When a Ga atom (bonded to 4 O; 2.61 Å from the defect) at an O vacancy (charge +2; the missing O was bonded to 1 In and 2 Ga; nearest metals In at 2.1 Å, Ga at 2.6 Å, Ga at 2.7 Å, Ga at 2.8 Å and Zn at 3.0 Å) in amorphous InGaZnO4 is calculated with HSE06 on r2SCAN geometries (remark: such values missed their lab check; a learned potential made the glass; includes a lasting rearrangement of the glass), the nuclear quadrupole coupling constant C_Q of ⁷¹Ga is 13.0 MHz.